Calculated properties

HSE06 run on GaAs, substitutional Zn impurity at the Ga site finished: distance from the Zn atom to its nearest neighbour, As (charge -1) = 2.44 Å, displacement of the Zn atom from the lattice site (charge -1) = 0.01 Å